HSE06 gives Ga on Zn's site next to a vacancy of In in InGaZnO4 [P2/m] (with its cations ordered, in its lowest form at each charge) (remark: the supercell may bias an open shell's anisotropy; not checked against measurements) a formation energy relative to the unstrained crystal at -1.5% hydrostatic volume strain, charge -1, Fermi energy at the valence band edge of -9 meV, a formation energy relative to the unstrained crystal at +1.5% hydrostatic volume strain, charge -1, Fermi energy at the valence band edge of -2 meV, an E$_{form}$(ε$_{biax}$ = -2%) − E$_{form}$(ε$_{biax}$ = 0), (001) plane, q = -1, E$_F$ = E$_V$ of -212 meV, an E$_{form}$(ε$_{biax}$ = +2%) − E$_{form}$(ε$_{biax}$ = 0), (001) plane, q = -1, E$_F$ = E$_V$ of 14 meV, a formation energy relative to the unstrained crystal at -1% strain under [100] uniaxial stress, charge -1, Fermi energy at the valence band edge of -46 meV and a formation energy relative to the unstrained crystal at +1% strain under [100] uniaxial stress, charge -1, Fermi energy at the valence band edge of 34 meV.
HSE06 gives a pair made of an interstitial H atom and N on a lattice site in C [Fd$\bar{3}$m, no. 227] (lowest formation energy configuration for each q) a formation energy relative to the unstrained crystal at -1.5% hydrostatic volume strain, charge +1, Fermi energy at the valence band edge of 198 meV, a formation energy relative to the unstrained crystal at +1.5% hydrostatic volume strain, charge +1, Fermi energy at the valence band edge of -194 meV, an E$_f$(ε) − E$_f$(0) for charge state q = +1 with E$_F$ at the VBM, biaxial strain ε = -2% in the (001) plane, most favorable orientation of 599 meV, an E$_f$(ε) − E$_f$(0) for charge state q = +1 with E$_F$ at the VBM, biaxial strain ε = +2% in the (001) plane, most favorable orientation of -213 meV, a strain-induced shift in formation energy for the lowest-energy defect orientation, uniaxial stress along [110], -1% strain, q = +1, E$_F$ = E$_{VBM}$ of 54 meV and a strain-induced shift in formation energy for the lowest-energy defect orientation, uniaxial stress along [110], +1% strain, q = +1, E$_F$ = E$_{VBM}$ of -164 meV.
HSE06 predicts that a pair made of an interstitial Na atom and Zn on a lattice site in diamond cubic Si [Fd$\bar{3}$m, no. 227] (lowest formation energy configuration for each q) has a hydrostatic strain-induced shift in formation energy for charge state q = 0 at ΔV/V = -1.5% of 161 meV, a hydrostatic strain-induced shift in formation energy for charge state q = 0 at ΔV/V = +1.5% of -160 meV, a formation energy relative to the unstrained crystal at -2% biaxial strain in the (001) plane, most stable orientation, defect charge 0 of 213 meV, a formation energy relative to the unstrained crystal at +2% biaxial strain in the (001) plane, most stable orientation, defect charge 0 of -308 meV, a change in defect formation energy at -1% strain under uniaxial stress along [110] for charge state 0, most favorable orientation of 24 meV and a change in defect formation energy at +1% strain under uniaxial stress along [110] for charge state 0, most favorable orientation of -85 meV.
HSE06 gives an Al dopant on a Si site in 4H-SiC (lowest formation energy configuration for each q) (remark: not checked against measurements) a formation energy relative to the unstrained crystal at -1.5% hydrostatic volume strain, charge -1, Fermi energy at the valence band edge of 82 meV, a formation energy relative to the unstrained crystal at +1.5% hydrostatic volume strain, charge -1, Fermi energy at the valence band edge of -81 meV, an E$_{form}$(ε$_{biax}$ = -2%) − E$_{form}$(ε$_{biax}$ = 0), (001) plane, q = -1, E$_F$ = E$_V$ of 119 meV, an E$_{form}$(ε$_{biax}$ = +2%) − E$_{form}$(ε$_{biax}$ = 0), (001) plane, q = -1, E$_F$ = E$_V$ of -294 meV, a strain-induced shift in formation energy for the lowest-energy defect orientation, uniaxial stress along [100], -1% strain, q = -1, E$_F$ = E$_{VBM}$ of -29 meV and a strain-induced shift in formation energy for the lowest-energy defect orientation, uniaxial stress along [100], +1% strain, q = -1, E$_F$ = E$_{VBM}$ of -77 meV.
HSE06 gives an interstitial Mn atom in zinc-blende SiGe (ordered alloy, lowest-energy configuration for each charge state) (remark: the spin is unsure; not checked against measurements) a hydrostatic strain-induced shift in formation energy for charge state q = 0 at ΔV/V = -1.5% of 48 meV, a hydrostatic strain-induced shift in formation energy for charge state q = 0 at ΔV/V = +1.5% of -46 meV, a formation energy relative to the unstrained crystal at -2% biaxial strain in the (001) plane, most stable orientation, defect charge 0 of 36 meV, a change in defect formation energy at -1% strain under uniaxial stress along [110] for charge state 0, most favorable orientation of 8 meV and a change in defect formation energy at +1% strain under uniaxial stress along [110] for charge state 0, most favorable orientation of -41 meV.
PBEsol gives a Zn dopant on a Co site in fluorite-type CoSi$_2$ [Fm$\bar{3}$m, no. 225] (remark: not checked against measurements) a change in defect formation energy at -1.5% volumetric strain under hydrostatic deformation of 128 meV, a change in defect formation energy at +1.5% volumetric strain under hydrostatic deformation of -128 meV, an E$_f$(ε) − E$_f$(0) for biaxial strain ε = -2% in the (001) plane of 140 meV, an E$_f$(ε) − E$_f$(0) for biaxial strain ε = +2% in the (001) plane of -138 meV, a formation energy relative to the unstrained crystal at -1% strain under [100] uniaxial stress of 21 meV and a formation energy relative to the unstrained crystal at +1% strain under [100] uniaxial stress of -20 meV.
HSE06 predicts that a pair made of an O vacancy and a Mg dopant on a Ti site in anatase TiO$_2$ (lowest formation energy configuration for each q) (remark: not checked against measurements) has a hydrostatic strain-induced shift in formation energy for charge state q = 0 at ΔV/V = -1.5% of 86 meV, a hydrostatic strain-induced shift in formation energy for charge state q = 0 at ΔV/V = +1.5% of -102 meV, a formation enthalpy change of the defect in charge state 0 with -2% equibiaxial strain in the (001) plane of 52 meV, a formation enthalpy change of the defect in charge state 0 with +2% equibiaxial strain in the (001) plane of -180 meV, a change in defect formation energy at -1% strain under uniaxial stress along [100] for charge state 0, most favorable orientation of -17 meV and a change in defect formation energy at +1% strain under uniaxial stress along [100] for charge state 0, most favorable orientation of -70 meV.
HSE06 gives F on O's site next to a vacancy of O in alpha-quartz SiO2 [P3221] (in its lowest form at each charge) (remark: not checked against measurements) a formation energy relative to the unstrained crystal at -1.5% hydrostatic volume strain, charge +1, Fermi energy at the valence band edge of -51 meV, a formation energy relative to the unstrained crystal at +1.5% hydrostatic volume strain, charge +1, Fermi energy at the valence band edge of 56 meV, an E$_{form}$(ε$_{biax}$ = -2%) − E$_{form}$(ε$_{biax}$ = 0), (001) plane, q = +1, E$_F$ = E$_V$ of -134 meV, an E$_{form}$(ε$_{biax}$ = +2%) − E$_{form}$(ε$_{biax}$ = 0), (001) plane, q = +1, E$_F$ = E$_V$ of 170 meV, a strain-induced shift in formation energy for the lowest-energy defect orientation, uniaxial stress along [100], -1% strain, q = +1, E$_F$ = E$_{VBM}$ of -68 meV and a strain-induced shift in formation energy for the lowest-energy defect orientation, uniaxial stress along [100], +1% strain, q = +1, E$_F$ = E$_{VBM}$ of 18 meV.